{"formula": "Pt2SeS2Te", "sg": "P1, #1", "xc": "HSE06+D3(BJ)", "remark": "doubtful: it includes the strain energy of another functional's geometry", "energy of mixing from Pt2Se3Te and Pt2S3Te in the Cm structure [meV/atom]": 3.136}